Simulation summary

DFT-PBEsol gives VAu2 (Cmcm) (-1% biaxial strain in the (001) plane) a density of states N(E) averaged over approximately E$_F$ ± 0.4 eV of 0.934 states/eV per atom, a highest spin moment of any atom of 1.817 μB, a ΔE vs. the undeformed cell of 2.945 meV/atom and a mean in-plane stress (negative in compression) of -3.942 GPa.
HSE12 gives orthorhombic Rh$_5$CoAl$_6$ (Cmmm) a density of states N(E) averaged over approximately E$_F$ ± 0.4 eV of 0.183 states/eV per atom.